{"compound": "MgScGa", "space_group": "Pnma", "method": "r2SCAN meta-GGA", "DOS within ~0.4 eV of EF [states/eV per atom]": 0.511}
{"compound": "TiAu4", "space_group": "C2/m", "system": "Ga substituting for Au, 1 in every 24 substituted", "method": "r2SCAN meta-GGA", "DOS within ~0.4 eV of EF [states/eV per atom]": 0.689}
{"compound": "β-cobalt monoaluminide", "method": "HSE06 hybrid DFT", "DOS within ~0.4 eV of EF [states/eV per atom]": 0.227}
{"compound": "Zr2IrCo", "space_group": "P4/mmm", "system": "Sc substituting for Zr, 1 in every 16 substituted", "method": "HSE06 hybrid DFT", "remark": "not the ground state", "DOS within ~0.4 eV of EF [states/eV per atom]": 0.395, "spin polarisation near the Fermi level [%]": 47.24, "M_tot per cell [μ_B]": 13.97, "maximum local spin moment [μ_B]": 1.885}
{"compound": "ordered Hf1.5Zr1.5AlC", "space_group": "Cm", "method": "r2SCAN meta-GGA", "DOS within ~0.4 eV of EF [states/eV per atom]": 0.574, "energy of mixing ΔE_mix (reference states: Zr3AlC and Hf3AlC, both in space group Cmcm) [meV/atom]": 0.749}
{"compound": "Y2ZnAl", "space_group": "Fm-3m", "system": "neutral vacant Y site, simulation box of 32 atoms", "method": "HSE06 hybrid DFT", "DOS within ~0.4 eV of EF [states/eV per atom]": 0.528}
{"compound": "TaW6Al", "space_group": "P4/mmm", "system": "neutral vacant W site (site 1 of 3), simulation box of 32 atoms", "method": "r2SCAN meta-GGA", "DOS within ~0.4 eV of EF [states/eV per atom]": 0.660}
{"compound": "Sr2MgAg3Bi4", "space_group": "P-4m2", "method": "HSE06 hybrid DFT", "DOS within ~0.4 eV of EF [states/eV per atom]": 0.119}
{"compound": "Zr6MoAg", "space_group": "C2/m", "system": "Re substituting for Mo, 1 in every 4 substituted", "method": "DFT (PBEsol)", "DOS within ~0.4 eV of EF [states/eV per atom]": 1.024}
{"compound": "Ga3AlN3As", "space_group": "Pm", "system": "Hg substituting for Ga (site 4 of 6), 1 in every 12 substituted", "method": "r2SCAN+SOC", "DOS within ~0.4 eV of EF [states/eV per atom]": 0.043}
{"compound": "RuNiCu4Al6", "space_group": "P4mm", "system": "neutral vacant Al site (site 6 of 6), simulation box of 48 atoms", "method": "DFT (PBEsol)", "DOS within ~0.4 eV of EF [states/eV per atom]": 0.307}
{"compound": "ordered Nb2W2.5Mo0.5", "space_group": "P4/mmm", "system": "Ta substituting for Nb (site 1 of 2), x_Ta = 25%", "method": "HSE06 hybrid DFT", "DOS within ~0.4 eV of EF [states/eV per atom]": 0.487}